## clean Mo(110), band of the C-H stretch of CH3 bonded to C (one mode per cell) at the reacting site after the step Pt(MeCp)Me3 → Pt(MeCp)Me2* + Me*, 1.1 nm² cell
r2SCAN+rVV10 results
remark: such values missed their lab check in r2SCAN+rVV10; other bonds also changed, which the equation doesn't show; the product may have lower forms
harmonic wavenumber: 3043 cm-1
anharmonic wavenumber (Morse estimate): 2909 cm-1
harmonic wavenumber with D in place of H: 2247 cm-1

## aqueous-phase rupture of the Si–O linkage by H3PO4 in hafnium silicate modeled as the cluster Si(OH)3-OHf(OH)3, 3 further explicit waters, etchant at 1 mol/L, associative path
ωB97M-V/C-PCM//B3LYP-D4 results
remark: this method missed its lab check; includes the metal's uptake of water; the metal may hold too few waters; forms with a further bridge, which can be much lower, were left out
Gibbs energy of the fourth transition state relative to the separated reactants (Si-O breaks, 25 °C): -12.7 kJ/mol

## amorphous oxide of In and Zn in the atomic ratio 1:3, O atom (neighbours Zn at 1.91 Å (which has 4 O), Zn at 1.94 Å (3 O), Zn at 2.00 Å (3 O), In at 2.16 Å (5 O); 2.59 Å from the defect) at an O vacancy holding one H (charge +1; as H on metal; the missing O was bonded to 1 In and 3 Zn; nearest metals Zn at 2.0 Å, Zn at 2.1 Å, In at 2.4 Å, Zn at 2.8 Å and Zn at 3.4 Å)
HSE06 ΔSCF on r2SCAN geometries results
remark: not checked against measurements; a learned potential made the glass; without the cell's charged background, about 0.2 eV higher per unit of positive charge
core-level O 1s binding-energy shift (relative to its element's mean in the defect-free film): 0.31 eV

## m-HfO2, vacancy-carbon pair (V_O–C_O), on the O site with 4 Hf neighbours at a mean 2.20 Å and the O site with 3 Hf neighbours at a mean 2.08 Å, net spin 1 μB at charge -1 and 0 μB at charge -2, in a metastable form at charge -2
HISS results
remark: the host also self-traps holes; such values missed their lab check
vertical emission energy if radiative (hole capture at charge -2): 4.60 eV

## dissociation of adsorbed CH3CH(CH3)OH into CH3C(CH3)OH* and H* on Ir(111) bearing 1.9 hexafluoroacetylacetonate per nm², 1.61 nm² cell, hfac: hexafluoroacetylacetonate
optB88-vdW//rev-vdW-DF2 results
remark: the same calculation in rev-vdW-DF2 missed its lab check on clean surfaces' barriers; the barrier may be too low, as DFT didn't follow the whole path; any barrier to entering the layer is left out
energy of the transition state relative to the gas-phase reactant: -0.58 eV

## AlSb (F-43m) at a substitutional C doping level of 5.4×10²⁰ cm⁻³ (Sb-site dopant fraction x = 3.12%), periodic array of neutral dopants, at the undoped r2SCAN+rVV10 lattice
r²SCAN results
remark: the same calculation in HSE06 missed its lab check
change from spin-orbit coupling in the optical effective mass (undoped host with as many holes in rigid bands): 23 %

## bilayer of PtSSe (S-Pt-Se from the bottom) in AbC CbA stacking, sites lettered from the bottom, anions in capitals
optB86b-vdW results
remark: not checked against measurements; sensitive to the choice of valence shells
energy relative to AbC AcB stacking: 113.30 meV per unit cell
interlayer spacing between the facing atomic planes: 3.684 Å

## a-SiO2 with a free-OH surface coverage of 1.4 groups/nm², etch step (*O)2SiF2 + HF(g) + H2O(g) → (*O)SiF3 + *OH + H2O(g) (HF breaking the Si-O back bond, with H2O as the proton's relay; once the site has reacted with 1 HF), at the Si that starts bonded to F at 1.58, F at 1.58, O at 1.59 and O at 1.60 Å, whose 1.60 Å bond breaks, 1.45 nm² cell
r2SCAN+rVV10 results
remark: one patch of a glass that a learned potential made; one site of one small amorphous model; the surface is metastable, as it has a lower form
length of the new Si-F bond in the product: 1.57 Å
length of the new O-H bond in the product: 0.96 Å

## wurtzite AlN (space group P63mc), Li on Al's site next to Y on Al's site, in its lowest form at each charge
r²SCAN results
remark: not checked against measurements
relaxation volume (charge -1, Fermi level at the valence band top): 14.2 Å³
relaxation volume (charge -1, Fermi level at the conduction band bottom): 7.4 Å³
slope of the formation energy with tensile biaxial strain in the (001) plane (charge -1, Fermi level at the valence band top): -542 meV/%
slope of the formation energy with tensile strain under uniaxial stress along [100] (charge -1, Fermi level at the valence band top, minimum over orientations): -198 meV/%
slope of the formation energy with tensile strain under uniaxial stress along [100] (charge -1, Fermi level at the valence band top, maximum over orientations): -185 meV/%

## aqueous cleavage of the Si-O bond of Si(OH)3-OB(OH)3⁻ (a cluster model of borosilicate glass) by F⁻ with NH4⁺, 3 further explicit waters, etchant at 1 mol/L, its parts already together, associative path
ωB97M-V/SMD//B3LYP-D4 results
remark: this method missed its lab check
electronic energy of the reactant complex relative to the separated reactants: -78.2 kJ/mol
electronic energy of the first transition state relative to the separated reactants (Si-F forms): -37.9 kJ/mol
electronic energy of the first intermediate relative to the separated reactants (adduct): -41.9 kJ/mol
electronic energy of the second transition state relative to the separated reactants (H transfer): -33.5 kJ/mol
electronic energy of the second intermediate relative to the separated reactants (adduct): -37.8 kJ/mol
electronic energy of the third transition state relative to the separated reactants (Si-O breaks): -28.2 kJ/mol

## baddeleyite (ZrO2), molybdenum substitutional on zirconium, charge +1, spin 1/2, about C1 symmetry, nucleus: Zr with 7 O at 2.05 to 2.27 Å, 3.43 Å from the atom with the most spin
HSE results
remark: hardly checked against measurements for such a metal; the isotropic part is numerically unsure by about 3 MHz; the isotropic part lacks core polarization
isotropic ⁹¹Zr hyperfine coupling a: -15.7 MHz

## zinc-blende BP (space group F-43m), Mo on B's site, neutral, 1 unpaired electron, 1e20 defects/cm³
r2SCAN + T-matrix and Boltzmann transport results
remark: this method missed its lab check; leaves out scattering by the defect's spin or reorientation; rough, as its electronic state depends on the k-points
lattice thermal conductivity at 300 K (free paths limited by boundaries to 20 nm): 25.3 W/(m K)
lattice thermal conductivity at 300 K (free paths limited by boundaries to 100 nm): 52.1 W/(m K)
lattice thermal conductivity at 300 K (free paths limited by boundaries to 1000 nm): 79.5 W/(m K)

## a-WO3, reaction W-O + NH3 → W-NH2 + H-O of one molecule with one W-O bond, at one 1.94 Å bond picked for a low transition state, with the attacked W bonded to 5 O, and the leaving O to 2 W at an angle of 105° to the bond
PBE0-D3(BJ) on r2SCAN+rVV10 geometries results
remark: barely checked against measurements; a learned potential made the glass; other bonds change too; its cells are open ones, with large voids; probably about 0.2 eV too low, to judge by coupled cluster on molecules; the search is unsure in glasses with a metal; counted from a lower form of the glass
transition-state energy (relative to the free gas and the empty glass): -0.88 eV

## TiSi (space group Pnma), I trapped at a vacancy of Ti, I next to 6 Si and 4 Ti, host Si displaced off the lattice sites, including the vacancy's formation, I taken from HI with release of H2, removed Ti referred to the pure element
r2SCAN+rVV10 on rescaled r2SCAN geometries results
remark: not checked against measurements
solution energy (without zero-point energy): 6.15 eV
solution energy (with zero-point energy from r2SCAN): 6.17 eV

## reaction Sc(MeCp)3* → Sc(MeCp)2* + (MeCp)* on Al/Sc-terminated Al3Sc(111) precovered with 6.9 CH3 per nm², 2.03 nm² cell
rev-vdW-DF2 results
remark: this method missed its lab check on clean surfaces' barriers; only an estimate, as no saddle converged; it binds differently on the clean surface; the clean surface's value is doubtful
energy of the transition state less that on the clean surface, both relative to the gas: 2.21 eV

## ordered Hf0.5Zr0.5O2 (space group Pc), fluorine-fluorine pair (F_O–F_O), polar orthorhombic phase, Hf and Zr in alternate (001) planes, charge -1, spin 1/2, on the O site with 1 Hf and 2 Zr at a mean 2.11 Å and the O site with 1 Hf and 2 Zr at a mean 2.11 Å, about C1 symmetry, nucleus: Hf with 7 O at 2.04 to 2.26 Å, 5.79 Å from the atom with the most spin
PBEsol on HSE06 geometries results
remark: this charge is never the stable one
net spin on the atom (in its Voronoi cell): 0.008 electrons

## ZrSiO4 (space group I4_1/amd), aluminum substitutional on silicon, net spin 1 μB at charge 0 and 0 μB at charge -1
HISS + one-dimensional multiphonon theory with HSE06 coupling results
remark: the same atoms are lower as another defect; from an extrapolated curve; near or past the s-wave limit, so it only shows fast capture; such values missed their lab check badly, and real capture can be far faster
direct multiphonon capture cross-section at 300 K (hole capture at charge -1): 1.9e-12 cm²

## initially bare anatase TiO2(001), after replacing 3.1 O per nm² by 2 Cl each, reaction O(surface) + 2 HCl(g) → 2 Cl(surface) + H2O(g), 1.28 nm² cell
r2SCAN+rVV10 results
remark: not checked against measurements; a rebuilt layer, which a real surface needn't reach; the starting surface has a lower form
mean reaction energy (from 1.6 per nm² up to this coverage): -0.96 eV

## reaction of SiF3-OH with the H2PO4⁻ ion in water that breaks the Si-O bond, 3 further explicit waters, etchant at 1 mol/L, associative path
LC-ωPBE-D3(BJ)/SMD//B3LYP-D4 results
remark: this method missed its lab check
Gibbs energy barrier at 25 °C (largest rise from the reactants or any minimum reached first): 48.3 kJ/mol
log10 of the Eyring rate per bond in s⁻¹ (25 °C, 1 mol/L of etchant): 4.3

## Au on Hf's site in amorphous Hf41Si11N48, mean over sites
PBEsol on r2SCAN geometries results
remark: not checked against measurements; a learned potential made the glass; some hops end in hardly any well; sites were chosen for an easy hop of the host's atom
barrier to hop into a neighbouring Hf vacancy: 0.59 eV

## amorphous InGaZnO4 of low density (5.53 g/cm³), O atom (of a hydroxyl; neighbours Ga at 1.94 Å (which has 4 O), Zn at 2.08 Å (4 O), Zn at 2.11 Å (4 O); H at 0.986 Å; 0.99 Å from the defect) at interstitial H (charge +1; as a hydroxyl; nearest metals Zn at 2.5 Å, Ga at 2.5 Å, Zn at 2.5 Å, Ga at 2.7 Å and Zn at 3.0 Å)
r2SCAN with half a core hole results
remark: such values missed their lab check; a learned potential made the glass
shift of the onset of the O K-edge absorption (relative to the same atom without the defect): 2.40 eV
shift of the centroid of the O K-edge absorption (relative to the same atom without the defect): 1.30 eV

## near-interface V_O, SiO2 on Si-strained Si0.75Ge0.25(001), 2.0 Å into the amorphous SiO2 from interface 1, total charge 0, reaction: Si-Si + NH3 → Si-NH2 + H-Si
HSE results
remark: one path at one site in one model; an end point may not be fully relaxed; more than one step, with one saddle converged; not checked against measurements
forward barrier: 0.88 eV

## bare hexagonal La2O3(0001), C atom (bonded to H, O and 2 C) of intact adsorbed iPrOH, coverage 0.83 per nm²
HSE06 ΔSCF on r2SCAN+rVV10 geometries results
remark: not checked against measurements; a little less sure, as it converged slowly
core-level C 1s binding-energy shift (relative to C bonded to H, O and 2 C in gaseous iPrOH): -1.11 eV

## hexagonal BN, carbon-aluminum pair (C_B–Al_B), at the measured lattice, charge -1
r²SCAN results
Bader charge of N (one atom 3.0 Å from the defect's centre): -1.86 e
Bader charge of B (one atom 3.0 Å from the defect's centre): 2.21 e
Bader charge of B (one atom 3.1 Å from the defect's centre): 2.22 e
Bader charge of N (one atom 3.3 Å from the defect's centre): -2.21 e
Bader charge of B (one atom 3.4 Å from the defect's centre): 2.22 e
Bader charge of N (one atom 3.5 Å from the defect's centre): -2.21 e

## β-Si3N4 (space group P6_3/m), oxygen-hafnium pair (O_i–Hf_Si), net spin 1 μB at charge -1 and 0 μB at charge -2, in a metastable form at charge -1
HISS results
remark: one charge is never the lowest (negative U); such values missed their lab check
relaxation energy (charge -1, from the geometry of charge -2): 0.99 eV
Huang Rhys factor (charge -1, from the geometry of charge -2): 15
effective phonon energy (charge -1, along the -1/-2 configuration coordinate): 59 meV
relaxation energy (charge -2, from the geometry of charge -1): 1.05 eV
Huang Rhys factor (charge -2, from the geometry of charge -1): 14
effective phonon energy (charge -2, along the -1/-2 configuration coordinate): 65 meV

## Ru(acac)2(CO)2* → Ru(acac)(CO)2* + acac* on Ru(10-15) with 5.9 Si nm⁻² preadsorbed, 1.69 nm² cell, acac: acetylacetonate
r2SCAN+rVV10//rev-vdW-DF2 results
remark: the same calculation in rev-vdW-DF2 missed its lab check on clean surfaces' barriers; the clean surface was searched harder than the layer; DFT didn't follow the whole path; the clean surface's value is doubtful; it binds differently on the clean surface
energy of the transition state less that on the clean surface, both relative to the gas: 2.60 eV

## GaSb-I, yttrium substitutional on gallium, neutral, Y relaxed off the site, like an interstitial beside a vacancy
GGA-PBEsol results
remark: from a small supercell, whose images affect the defect strongly; the host's gap nearly or wholly closes in this functional
on-site force constant of Y (softest direction): 6.3 eV/Å²
on-site force constant of Y (intermediate direction): 8.2 eV/Å²
on-site force constant of Y (stiffest direction): 8.2 eV/Å²

## initially bare Au(100), after adsorbing 11.9 F per nm², removal of one surface atom as AuF(g), 1.34 nm² cell
r2SCAN+rVV10 results
remark: not checked against measurements; a rebuilt layer, which a real surface needn't reach; an upper bound
removal energy (at the easiest site found, with any ligands taken from the surface): 3.25 eV

## gaseous W(O)Et4, name: tetraethyloxotungsten
ωB97M-V//ωB97X-D3(BJ) results
W 5d share of the extra electron's orbital in the relaxed anion: 89 %
H 1s share of the extra electron's orbital in the relaxed anion: 8 %
root-mean-square radius of the extra electron's orbital in the relaxed anion: 1.5 Å

## W (space group Im-3m), periodically ordered alloy containing 1 Hf_W per 16 W lattice sites, neutral W15Hf cell of symmetry Pm-3m, in tension along [100], other stresses relaxed
r²SCAN results
remark: not checked against measurements; earlier instabilities weren't tested
ideal tensile strength (first peak of the true stress): 31.5 GPa
engineering tensile strain at the peak stress: 15 %
change in the ideal tensile strength from the pure host's: -2.6 %

## acac release from surface-bound AlH2(acac) on Al-terminated Ni2Al3(10-11), with both fragments remaining adsorbed, acac: acetylacetonate
rev-vdW-DF2 results
remark: the saddle has no imaginary mode on a rigid slab; the barrier may be far too high, as the path may not begin at the reactant's lowest pose
Al-O distance in the transition state (breaking bond): 2.31 Å
net Bader charge on the adsorbate in the transition state: -3.01 e
zero-point correction to the forward barrier: -0.04 eV

## gaseous NbI, name: niobium monoiodide
binary-encounter-Bethe (BEB) theory on G0W0 levels//ωB97X-D3(BJ) results
remark: not checked against measurements
total electron-impact ionization cross section at 50 eV: 13.5 Å²
total electron-impact ionization cross section at 70 eV: 13.1 Å²
total electron-impact ionization cross section at 100 eV: 11.9 Å²
total electron-impact ionization cross section at 200 eV: 8.71 Å²
total electron-impact ionization cross section at 500 eV: 4.82 Å²
total electron-impact ionization cross section at 1000 eV: 2.85 Å²